DFT results

Si, complex of substitutional Al and substitutional Te (Al_Si–Te_Si), charge 0, spin 1/2, about C3v symmetry, nucleus: Si with 4 Si at 2.36 Å, 4.26 Å from the atom with the most spin, mean of 3 alike by DD-PBE0 on HSE06 geometries (remark: the cell is far too small for this state; rough, as it's sensitive to the k-mesh; the isotropic part lacks core polarization) => ²⁹Si a_iso -13.1 MHz, anisotropic ²⁹Si hyperfine constant b (A∥ = a + 2b) 0.08 MHz
α-quartz O2Si, complex of a Ge substitutional on Si and a Zr substitutional on Si (Ge_Si–Zr_Si), charge -1, spin 1/2, about C1 symmetry, nucleus: Si with 4 O at 1.59 to 1.64 Å, 3.08 Å from the atom with the most spin by HSE06 (remark: a lower, rearranged state exists; the isotropic part lacks core polarization) => ²⁹Si a_iso -18.7 MHz, anisotropic ²⁹Si hyperfine constant b (A∥ = a + 2b) -2.24 MHz